First-principles data

T-phase (P42/nmc) HfO2 (100) film with 8 layers of metal ions and vacuum on both sides, clean surfaces, biaxial strain ε = +1.5%, indices of the 3.6 × 3.6 × 5.2 Å bulk cell by r2SCAN on r2SCAN+rVV10 geometries (remark: not checked against measurements) => E_bulk(parent crystal, same strain) − E_bulk(monoclinic P21/c, unstrained) 154.8 meV per cation
T-phase (P42/nmc) ZrO2 (112) film with 8 layers of metal ions and vacuum on both sides, clean surfaces, biaxial strain ε = +3%, indices of the 3.6 × 3.6 × 5.2 Å bulk cell by one-shot HSE06 on r2SCAN+rVV10 orbitals and geometries (remark: not checked against measurements) => E_bulk(parent crystal, same strain) − E_bulk(monoclinic P21/c, unstrained) 144.6 meV per cation